formula  symmetry  case  method  result
IrCo3  Cmmm  +3% biaxial strain in the (001) plane  SevenNet-l3i5 (machine-learned potential)  E(ε) − E(0) 29.23 meV/atom; average in-plane stress (σ_xx + σ_yy)/2 (tensile > 0) 12.36 GPa
Ba2SrTi3O9  P4/mmm  -4.5% uniaxial strain along [100], other dimensions held  rigid-ion Morse (force field)  E(ε) − E(0) 21.69 meV/atom; σ_uniaxial (tensile > 0) -13.27 GPa
GeBiSbTe4  -  sheet, -2% biaxial strain in its plane  DFT-PBE  E(ε) − E(0) 6.141 meV/atom; avg. in-plane σ_2D (tension > 0) -2.230 N/m
kesterite SnZnCu₂Se₄  No. 82  (001)-plane biaxial strain: -2.25%, cell clamped out of plane  PBE+D3(BJ)  E(ε) − E(0) 10.67 meV/atom; average in-plane stress (σ_xx + σ_yy)/2 (tensile > 0) -3.395 GPa
w-BN  No. 186  (10-10)-plane biaxial strain: +1.5%, cell clamped out of plane  DFT (LDA)  E(ε) − E(0) 8.493 meV/atom; average in-plane stress (σ_xx + σ_yy)/2 (tensile > 0) 15.23 GPa
GaIn₂As₃  No. 186  biaxial ε_∥ = -1%, (0001) plane  PET-MAD-S 1.6 (machine-learned potential)  E(ε) − E(0) 2.007 meV/atom; average in-plane stress (σ_xx + σ_yy)/2 (tensile > 0) -1.252 GPa
Bi₂Te₂Se  -  2D sheet, in-plane ε_xx = ε_yy = +1%  PET-OMat-S+D3(BJ) (machine-learned potential)  E(ε) − E(0) 1.358 meV/atom; avg. in-plane σ_2D (tension > 0) 0.678 N/m
Ta₅N₆  No. 193  +1.6% strain along [11-20], no Poisson relaxation  PET-OMat-S (machine-learned potential)  E(ε) − E(0) 4.407 meV/atom; σ_uniaxial (tensile > 0) 7.849 GPa
orthorhombic PtGe  -  applied [001]–[100] shear of +3.6%  PET-OMAD-S (machine-learned potential)  E(ε) − E(0) 4.959 meV/atom; σ_shear 2.769 GPa
SnSi₄C  No. 8  (010)-plane biaxial strain: -2.25%, cell clamped out of plane  MACE-MPA-0 (machine-learned potential)  E(ε) − E(0) 12.73 meV/atom; average in-plane stress (σ_xx + σ_yy)/2 (tensile > 0) -4.954 GPa
LiCs₂SbI₆  No. 225  biaxial ε_∥ = +0.75%, (001) plane  SevenNet-0 (machine-learned potential)  E(ε) − E(0) 0.285 meV/atom; average in-plane stress (σ_xx + σ_yy)/2 (tensile > 0) 0.133 GPa
Li₅NCl₂  No. 166  ε_[1-100] = +1.5%, uniaxial  r2SCAN+D3(BJ)-ATM  E(ε) − E(0) 0.762 meV/atom; σ_uniaxial (tensile > 0) 1.210 GPa
TaLuS₂Se₂  -  2D sheet, in-plane ε_xx = ε_yy = +0.5%  RPBE  E(ε) − E(0) 0.228 meV/atom; avg. in-plane σ_2D (tension > 0) 0.348 N/m
RuTiSr₂O₆  No. 87  (100)-plane biaxial strain: +1%, cell clamped out of plane  MACE-MPA-0 (machine-learned potential)  E(ε) − E(0) 2.772 meV/atom; average in-plane stress (σ_xx + σ_yy)/2 (tensile > 0) 3.516 GPa
Ga4P2AsSb  I-4  +1.6% biaxial strain in the (110) plane  GFN1-xTB (tight binding)  E(ε) − E(0) 4.660 meV/atom; average in-plane stress (σ_xx + σ_yy)/2 (tensile > 0) 1.897 GPa
rhombohedral TiBaO₃  No. 160  ε_[1-100] = -2.4%, uniaxial  DFT-PBE  E(ε) − E(0) 3.361 meV/atom; σ_uniaxial (tensile > 0) -4.073 GPa